Calculated properties

Q: What does HSEsol give for AlZn₃Pt₄ (I4/mmm, no. 139)?
A: The volume is 14 Å³ per atom.

Q: What does HSE06 give for BiMn₂Sb₃ (Fmm2, no. 42)?
A: The net magnetic moment is 1.2 μB per atom.

Q: What does GGA-PBEsol give for Au₂Pd₉Cr (I4/mmm, no. 139) (67% unlike-species pairs, I4/mmm ordering) (remark: doubtful)?
A: The net magnetic moment is 0.3 μB per atom.

Task: estimate the LDA result for Sc6Co2Ru3 (Immm).
Answer: density of states within about 0.4 eV of the Fermi level 0.740 states/eV per atom

Task: estimate the r²SCAN result for Si₃NbHf₂N₆ (P3m1, no. 156).
Answer: volume 10 Å³ per atom

Q: What does MACE-MPA-0 (machine-learned potential) give for ZnFeMnW (F4̄3m, no. 216)?
A: The volume is 13 Å³ per atom.

Task: estimate the EV93 result for Mg₃Zn₂S₄Se (R3m, no. 160).
Answer: hole mass (harmonic mean over directions) 0.756 m_e

Task: estimate the GGA-PBEsol result for Hg2Pb4SeTe5 (P3m1) (remark: without LO-TO splitting).
Answer: highest zone-center phonon frequency 134 cm⁻¹